Computed values

Ca₁₂NiCu₁₁As₁₂ (space group P6̄2m, #189) by hybrid DFT (HSE06) => V/N 20.0 Å^3/atom
LiBaAgSiO4 (space group I-4), (100) surface, slab: large by the study of adsorption in HSE06 (starting from r2SCAN's structures) => energy of adsorption of CO from the Heyd–Scuseria–Ernzerhof (HSE06) functional -0.97 eV